Calculated properties

According to PET-OMat-S (machine-learned potential), the (0001) surface of PtNi2Ge4 (R-3m) (16.9 Å film) has a surface energy of 1.06 J/m².

At the MS-B86bl level, Zn4Cu2La (101) (I4/mmm, no. 139) (12.1 Å film) (remark: doubtful: it includes the strain energy of another functional's geometry) shows a surface energy of 1.34 J/m².

According to HSE06, Ga3Fe2 (0001) (P-3m1, no. 164) (14.6 Å film) has a work function of 4.67 eV.

At the v2-sregTM level, Bi2SmLi3 (P-3m1, no. 164) shows a magnetic moment of 0.90 μB per atom.

According to PBEsol+DMFT, PdYBa2O6 (Fm-3m, no. 225) has a largest lasting moment of a d shell in the paramagnet of 0.341 μB and a largest instantaneous moment of a d shell of 1.270 μB.

According to LDA, CoSeBr (Pmmn) has a density of states within about 0.2 eV of the Fermi level of 0.460 states/eV per atom and a largest spin moment on one atom of 0.000 μB.

At the MEAM (force field) level, Cu5Co2 (I4/mmm, no. 139) shows a volume of 11.6 Å³ per atom.

According to HSE06, a neutral Al-on-Pt antisite in LaPtPdAl2 (P4/nmm) (30-atom cell, from the pure elements) (remark: doubtful: it includes the strain energy of another functional's geometry) has a formation energy of 1.95 eV.

According to HSE06, a neutral H interstitial in Ti6Bi2N (P-3m1) (27-atom cell, from the pure elements) (remark: doubtful: it includes the strain energy of another functional's geometry) has a formation energy of -0.90 eV.

At the r2SCAN level, Co3Ti2Sc (110) (P4/mmm, no. 123) (8.4 Å film) (remark: doubtful) shows a mean distance to the nearest neighbour of 2.493 Å, a distance between the film's outermost nuclei of 6.868 Å and a shortest distance between two atoms of 2.387 Å.

According to HSEsol, Co2CdF6 (10-10) (P-31m, no. 162) (17.9 Å film) (remark: doubtful: the cells may be in different spin or electronic states, so their differences needn't come from the stated change) has an electron affinity of 3.11 eV.

According to r2SCAN, substitutional lanthanum on the niobium site (La_Nb) in δ′-niobium nitride (P63/mmc, no. 194) (1 in 18) has a lattice constant a of 3.009 Å, a lattice constant c of 5.603 Å, a mean distance from the doped site to its 6 nearest neighbours of 2.399 Å and a change in volume per atom of 3.080 %.

At the HSE06 level, substitutional cesium on the rubidium site (Cs_Rb) (site 1 of 2) in Mo3Rb2As3 (P-6m2, no. 187) (1 in 8) shows a density of states within about 0.4 eV of the Fermi level of 0.308 states/eV per atom.

At the HSE06 level, a (010) film of In5Ge (about 8 Å thick) shows a calculated band gap of 0.00 eV.

According to PBEsol, Mo2MgCaO8 (P2, no. 3) has an energy of mixing from MgMoO4 and CaMoO4 in the P2/c structure of 28.46 meV/atom.

At the HSEsol level, Ga2InP2Sb (010) (Imm2, no. 44) (8.2 Å film) shows an ionization energy of 4.75 eV.

According to AK13, Hg2CdTe3 (Cmc21, no. 36) has a hole mass (harmonic mean over directions) of 0.164 m_e.

At the PBEsol level, In6Ag3Au3Ni2Cu (R3, no. 146) shows a volume of 18.8 Å³ per atom.

At the PBEsol+D3(BJ) level, Al2SrAs2 (11-20) (P63/mmc, no. 194) (4.0 Å film) shows a calculated band gap of 0.71 eV.

At the r2SCAN level, a neutral H interstitial in Pd4Au2Ag (P1) (28-atom cell) shows a largest shift of a host atom of 0.083 Å.

According to PBEsol, NiPt2Fe3 (110) (P4/mmm, no. 123) (5.6 Å film) has a work function of 5.08 eV.

According to r2SCAN, substitutional ruthenium on the aluminum site (Ru_Al) in B2 rhodium aluminide (Pm-3m, no. 221) (6.25% Ru) (remark: doubtful) has a net spin moment of the cell of 3.55 μB and a largest spin moment on one atom of 2.200 μB.

At the N12 level, ZnHg3Te4 (11-20) (R3m, no. 160) (11.3 Å film) shows an ionization energy of 4.72 eV.

At the r2SCAN+D3(BJ)+SOC level, AlGa5Mg6 (001) (Immm, no. 71) (12.8 Å film) (remark: doubtful: it includes the strain energy of another functional's geometry) shows a surface energy of 0.91 J/m².